First-principles data

Compound	System	Functional	Remark	Energetically favored charge state with the Fermi level at the top of the valence band of amorphous ZrO2 [e]	Stable defect charge for the Fermi level at the bottom of the conduction band of amorphous ZrO2 [e]
oxygen vacancy near the a-ZrO2/a-SiO2 interface	0.3 Å deep in a-ZrO2, measured from interface 1	TASK	one site in one model; shallow levels aren't counted; a lower structure may be missing	2	0.00